Calculations on CsCu2Se2 (C2/m, no. 12) with the learned potential PET-MAD, at its own relaxed structure and not DFT's yield a volume after relaxation with a machine-learning potential only of 24.34 Å3/atom, a formation energy of the structure optimised solely with a machine-learnt potential of -0.636 eV per atom and an energy above hull after MLIP-only relaxation of 19 meV per atom.
With the learned potential PET-MAD, at its own relaxed structure and not DFT's, we obtain for LiLuRhPt (F-43m, no. 216) a volume after relaxation with a machine-learning potential only of 16.06 Å3/atom, a formation energy of the structure optimised solely with a machine-learnt potential of -0.840 eV per atom and an energy above hull after MLIP-only relaxation of 5 meV per atom.
Calculations on ScZrGe (I4/mmm, no. 139) with a learned potential, which relaxed it where DFT didn't yield a volume after relaxation with a machine-learning potential only of 19.68 Å3/atom, a formation energy of the structure optimised solely with a machine-learnt potential of -0.686 eV per atom and an energy above hull after MLIP-only relaxation of 105 meV per atom.
Calculations on Cs4CrP2Br2 (C2/m, no. 12) with a learned potential, which relaxed it where DFT didn't yield a volume after relaxation with a machine-learning potential only of 38.62 Å3/atom, a formation energy of the structure optimised solely with a machine-learnt potential of -1.096 eV per atom and an energy above hull after MLIP-only relaxation of 61 meV per atom.